Computed values

DFT (PBEsol) run on Al3In (I4/mmm), -1% biaxial strain in the (001) plane finished: calculated band gap = 0.00 eV
DFT-LDA run on potassium tantalum niobium oxide (K2TaNbO6) (R-3m, no. 166) finished: calculated band gap = 1.76 eV; vs measured: KTa0.5Nb0.5O3 (alloy): band gap = 3.6 eV